Calculated properties

compound  symmetry  case  method  result
wurtzite gallium(III) arsenide  P6_3mc  +2.25% shear strain between [11-20] and [1-100]  PBEsol  strain energy 1.528 meV atom⁻¹; shear stress 0.942 GPa
Sr2ZnN2  I4/mmm  +1% biaxial strain in the (001) plane  PET-MAD-S 1.6 (machine-learned potential)  strain energy 1.629 meV atom⁻¹; ⟨σ∥⟩ (tension positive) 1.349 GPa